Simulation summary

Calculations on Al<sub>3</sub>B<sub>3</sub>N<sub>4</sub>As<sub>2</sub> [P3m1, No. 156] (on the lattice of Al3B3N4P2) with TPSS yield a density of states within about 0.4 eV of the Fermi level of 0.126 states/eV per atom. Calculations on Ti3Mo3C4Si2 [P3m1] (+0.8% biaxial strain in the (0001) plane) with PBE yield a density of states within about 0.4 eV of the Fermi level of 0.493 states/eV per atom. With PBEsol, we obtain for Sb<sub>2</sub>Sc<sub>5</sub>N<sub>7</sub> [I-4m2, No. 119] a density of states within about 0.4 eV of the Fermi level of 0.278 states/eV per atom. Calculations on spinel NiIn<sub>2</sub>O<sub>4</sub> with rVV10 yield a density of states within about 0.4 eV of the Fermi level of 0.452 states/eV per atom, a spin polarisation near the Fermi level of -98.30 % and a largest spin moment on one atom of 1.521 μB. With PBE+D3(BJ), we obtain for W2TaReS8 [P-6m2] (-1% uniaxial strain along [11-20]) a density of states within about 0.4 eV of the Fermi level of 0.367 states/eV per atom, a spin polarisation near the Fermi level of 13.28 %, a largest spin moment on one atom of 0.389 μB, an energy relative to the unstrained cell of 1.005 meV/atom and a uniaxial stress, positive in tension of -1.752 GPa. Calculations on ordered Sn<sub>0.375</sub>Si<sub>0.625</sub> [Cm, No. 8] (-2.4% uniaxial strain along [100]) with LAK (remark: doubtful) yield a density of states within about 0.4 eV of the Fermi level of 0.072 states/eV per atom. Calculations on RhIr<sub>5</sub>Al<sub>6</sub> [P4/mmm, No. 123] with r2SCAN (remark: doubtful) yield a density of states within about 0.4 eV of the Fermi level of 0.231 states/eV per atom. With rev-vdW-DF2, we obtain for ordered W<sub>0.5</sub>Mo<sub>0.5</sub>Se<sub>0.25</sub>Te<sub>1.75</sub> [Pm, No. 6] (+2% biaxial strain in the (001) plane, other dimensions held) a density of states within about 0.4 eV of the Fermi level of 0.328 states/eV per atom. With PBEsol, we obtain for TiV3Co4Si4 [Pm] (+0.8% uniaxial strain along [100]) a density of states within about 0.4 eV of the Fermi level of 0.750 states/eV per atom, an energy relative to the unstrained cell of 0.563 meV/atom and a uniaxial stress, positive in tension of 2.011 GPa. With r2SCAN, we obtain for ordered Ge<sub>0.75</sub>Si<sub>1.25</sub>C [Pm, No. 6] (+1.6% biaxial strain in the (100) plane, other dimensions held) a density of states within about 0.4 eV of the Fermi level of 0.155 states/eV per atom and a mean in-plane stress, positive in tension of 4.164 GPa. Calculations on CuZn6O7 [Imm2] with PBE (remark: doubtful) yield a density of states within about 0.4 eV of the Fermi level of 0.235 states/eV per atom and a spin polarisation near the Fermi level of -60.77 %. Calculations on Hf3Ni2Si3 [Cmcm] with PBEsol yield a density of states within about 0.4 eV of the Fermi level of 0.485 states/eV per atom. With PBE, we obtain for Sr<sub>2</sub>Hf<sub>2</sub>Pb<sub>2</sub>Bi [Cc, No. 9] a density of states within about 0.4 eV of the Fermi level of 0.732 states/eV per atom. Calculations on TlNb<sub>4</sub>O<sub>5</sub>F [P4/mmm, No. 123] with LDA yield a density of states within about 0.4 eV of the Fermi level of 0.249 states/eV per atom. With WC, we obtain for NbSn<sub>4</sub>S<sub>8</sub>Se<sub>2</sub> [P3m1, No. 156] a density of states within about 0.4 eV of the Fermi level of 0.195 states/eV per atom. Calculations on AlSb [Pmmn, No. 59] with PW91 yield a density of states within about 0.4 eV of the Fermi level of 0.481 states/eV per atom. Calculations on ReW<sub>2</sub>O<sub>9</sub> [P-3m1, No. 164] with PBE yield a density of states within about 0.4 eV of the Fermi level of 0.141 states/eV per atom. With LDA, we obtain for ε-AuSn<sub>2</sub> (-1.5% biaxial strain in the (001) plane) a density of states within about 0.4 eV of the Fermi level of 0.411 states/eV per atom. With PBEsol, we obtain for Mn2AgZn [P4/mmm] a density of states within about 0.4 eV of the Fermi level of 0.689 states/eV per atom and a largest spin moment on one atom of 3.389 μB. Calculations on RuCo<sub>2</sub>NiSi<sub>8</sub> [P2/m, No. 10] (-3.6% biaxial strain in the (100) plane, other dimensions held) with WC yield a density of states within about 0.4 eV of the Fermi level of 0.319 states/eV per atom. With LDA, we obtain for monoclinic CoSb<sub>2</sub> (-2.4% uniaxial strain along [100]) a density of states within about 0.4 eV of the Fermi level of 0.268 states/eV per atom. Calculations on Li<sub>2</sub>FeTe<sub>2</sub> [P-4m2, No. 115] (no spin) with revPBE yield a density of states within about 0.4 eV of the Fermi level of 1.183 states/eV per atom. Calculations on orthorhombic CuSe (-0.8% biaxial strain in the (001) plane) with PBE yield a density of states within about 0.4 eV of the Fermi level of 0.340 states/eV per atom. With PBEsol, we obtain for ordered Ta<sub>0.5</sub>Nb<sub>0.5</sub>N [P-6, No. 174] (+3% uniaxial strain along [0001]) a density of states within about 0.4 eV of the Fermi level of 0.139 states/eV per atom, an energy relative to the unstrained cell of 16.56 meV/atom and a uniaxial stress, positive in tension of 15.72 GPa. Calculations on Rb<sub>4</sub>Au<sub>7</sub>Sn<sub>2</sub> [R-3m, No. 166] with WC yield a density of states within about 0.4 eV of the Fermi level of 0.229 states/eV per atom. With LDA, we obtain for Hf<sub>2</sub>NbTiO<sub>8</sub> [P-42m, No. 111] (remark: doubtful) a density of states within about 0.4 eV of the Fermi level of 0.370 states/eV per atom. With PW91, we obtain for Pd3Co3GeSi2 [P-6] (spins ferromagnetic) a density of states within about 0.4 eV of the Fermi level of 0.804 states/eV per atom, a spin polarisation near the Fermi level of -45.60 % and a largest spin moment on one atom of 0.661 μB. Calculations on ordered Hf<sub>0.5</sub>Zr<sub>0.5</sub>Si [P2<sub>1</sub>/c, No. 14] (+1.5% uniaxial strain along [001]) with PBEsol yield a density of states within about 0.4 eV of the Fermi level of 0.291 states/eV per atom, an energy relative to the unstrained cell of 2.617 meV/atom and a uniaxial stress, positive in tension of 3.277 GPa. With vdW-DF-cx, we obtain for Ga<sub>7</sub>CCl<sub>12</sub> [R-3, No. 148] a density of states within about 0.4 eV of the Fermi level of 0.155 states/eV per atom. Calculations on Ba2Cu3O4Cl2 [I4/mmm] (+1.5% shear strain between [001] and [100]) with LDA yield a density of states within about 0.4 eV of the Fermi level of 0.286 states/eV per atom, an energy relative to the unstrained cell of 0.199 meV/atom and a shear stress of 0.229 GPa. Calculations on Mn<sub>3</sub>Pt [P-4m2, No. 115] (-1.5% biaxial strain in the (001) plane) with r2SCAN yield a density of states within about 0.4 eV of the Fermi level of 0.624 states/eV per atom and a largest spin moment on one atom of 3.447 μB. Experiment gives unstrained Mn3Pt (cubic, Pm-3m) an ordered moment of 3 μB (for Mn, 77 K). With PBE+D3(BJ), we obtain for FeNbAs<sub>2</sub>Cl<sub>2</sub> [P-6m2, No. 187] (spins ferromagnetic) a density of states within about 0.4 eV of the Fermi level of 0.541 states/eV per atom, a spin polarisation near the Fermi level of 8.33 % and a largest spin moment on one atom of 0.316 μB.